{"compound": "Ra4Cu2Sc2O9", "space_group": "Fmmm", "method": "r2SCAN", "electron mass (along c) [m_e]": 3.5, "electron mass (along b) [m_e]": 8.7}
{"compound": "EuTa2O6", "space_group": "Pnma", "method": "r2SCAN", "electron mass (along b) [m_e]": 0.97, "electron mass (along a) [m_e]": 3.2, "electron mass (along c) [m_e]": 13}
{"compound": "AgZnIrF6", "space_group": "P-31c", "method": "r2SCAN", "electron mass (in the ab plane) [m_e]": 0.53, "electron mass (along c) [m_e]": 0.54}
{"compound": "CuAlW2O8", "space_group": "P2/c", "method": "r2SCAN", "electron mass (along b) [m_e]": 1.5, "electron mass (at 22° from the normal to the bc plane) [m_e]": 2.9, "electron mass (at 3° from [10−1]) [m_e]": 4.6}
{"compound": "BaTi2F10", "space_group": "C2/c", "method": "r2SCAN", "electron mass (at 11° from a) [m_e]": 3.8, "electron mass (at 11° from the normal to the ab plane) [m_e]": 9.5}
{"compound": "calcium oxyapatite (Ca10O(PO4)6)", "method": "r2SCAN", "electron mass (in the ab plane) [m_e]": 1.2, "electron mass (along c) [m_e]": 0.98}
{"compound": "NaPtIO6", "space_group": "P-31c", "method": "r2SCAN", "electron mass (in the ab plane) [m_e]": 2.3, "electron mass (along c) [m_e]": 7.2}
{"compound": "CsMnPuS3", "space_group": "Cmcm", "method": "r²SCAN+rVV10", "electron mass (along c) [m_e]": 0.54, "electron mass (along a) [m_e]": 2.0, "electron mass (along b) [m_e]": 22}
{"compound": "Ce4NpO10", "space_group": "I4/mmm", "method": "r2SCAN", "electron mass (in the ab plane) [m_e]": 15}
{"compound": "Na2BeBr4", "space_group": "Pnma", "method": "r²SCAN+rVV10", "electron mass (along b) [m_e]": 0.34, "electron mass (along c) [m_e]": 0.36, "electron mass (along a) [m_e]": 0.36}
{"compound": "CsRbMgBr4", "space_group": "P21/m", "method": "r²SCAN+rVV10", "electron mass (at 12° from [101]) [m_e]": 0.37, "electron mass (across that direction) [m_e]": 0.36}
{"compound": "Cs2AgVSe4", "space_group": "Fddd", "method": "r²SCAN+rVV10", "electron mass (along a) [m_e]": 2.9, "electron mass (along b) [m_e]": 5.7, "electron mass (along c) [m_e]": 6.4}